Q: What does PET-OMAD-S (machine-learned potential) give for Ti3TaSi2Ge2 (Pmmm)?
A: The ΔHf is -0.48 eV/atom.

Q: What does RPBE give for InGaAlSb3 (P3m1)?
A: The ΔHf is -0.16 eV/atom.

Task: estimate the LDA result for Ge3Si5 (Cm) (+2% uniaxial strain along [100]).
Answer: theoretical band-gap energy 0.29 eV

Task: estimate the SCAN result for LiPdGa2 (Fm-3m) (at 5 GPa).
Answer: theoretical band-gap energy 0.00 eV

Task: estimate the PET-OMat-S (machine-learned potential) result for MnNiF4 (Cmmm).
Answer: lowest zone-centre optic mode frequency (negative when imaginary) 55.79 1/cm

Task: estimate the RPBE+D3 result for InBAsSb (R3m) (remark: doubtful: the gap is so narrow that the bands may be crossed or inverted).
Answer: theoretical direct band gap 0.072 eV

Task: estimate the PBEsol result for BaSr2Hf3O9 (P-3m1) (remark: doubtful: it includes the strain energy of another functional's geometry).
Answer: ΔHf -3.48 eV/atom

Task: estimate the PBE+D3(BJ) result for BiSb3Se3Te3 (Cm).
Answer: lattice parameter a 19.65 Å, unit cell dimension b 4.179 Å, c-axis lattice parameter 7.238 Å, theoretical density 6.723 g/cm3, mean nearest-neighbour (NN) spacing 2.887 Å and interaxial angle β in the conventional cell 97.09 degrees

Q: What does AM05 give for LaPb3 (Pm-3m) (on the lattice of LaSn3) (remark: doubtful)?
A: The density of states within about 0.2 eV of the Fermi energy is 0.637 states/eV per atom and the Fermi-surface average of vF is 5.577 10⁵ m/s.

Task: estimate the PET-MAD-S 1.6 (machine-learned potential) result for MgZnO2 (Pmc21) (+0.8% axial strain in the [100] direction).
Answer: mean atomic volume 11.8 Å3/atom

Q: What does PBE give for In (Im-3m)?
A: The density of states within about 0.2 eV of the Fermi energy is 0.487 states/eV per atom, the Fermi-surface average of vF is 14.15 10⁵ m/s, the elastic stiffness coefficient c11 is 33.78 GPa, the elastic stiffness coefficient c12 is 34.47 GPa and the elastic stiffness coefficient c44 is 9.28 GPa.

Task: estimate the PBE+D3(BJ) result for Nb2WSnSe8 (Imm2).
Answer: theoretical band-gap energy 0.00 eV